DFT results

At the GGA-PBE level, Ce substituting for Y in Cs2AgYCl6 [Fm-3m] (1 in 4) (remark: doubtful) shows a calculated width of the largest electronic gap close to E$_F$ of 2.753 eV.
According to rSCAN, the neutral lithium interstitial (Li$_{\mathrm{i}}$) in Ba$_3$ZrSn$_2$O$_9$ [P4/mmm] (30-atom cell) has a calculated width of the largest electronic gap close to E$_F$ of 2.345 eV and a calculated energy of the lowest unoccupied state relative to the highest occupied state of 0.000 eV.
At the HSE06 hybrid DFT level, a 2D sheet of BiSbSeTe$_2$ shows a calculated width of the largest electronic gap close to E$_F$ of 1.095 eV and a calculated energy of the lowest unoccupied state relative to the highest occupied state of 1.095 eV.
At the PBE0 level, a neutral Ge vacancy (site 2 of 2) in Ge3Si3N8 [C2] (28-atom cell) shows a calculated width of the largest electronic gap close to E$_F$ of 2.053 eV, a calculated energy of the lowest unoccupied state relative to the highest occupied state of 2.004 eV, a total spin moment m$_s$ of the cell of 4 Bohr magnetons and a maximum site-projected spin moment of 0.521 Bohr magnetons.